{"formula": "Zr4TaNbW2C8", "sg": "#2", "xc": "LDA", "remark": "doubtful: it includes the strain energy of another functional's geometry", "mixing energy relative to Zr2NbWC4 and Zr2TaWC4 in the C2/m structure [meV/atom]": -0.130}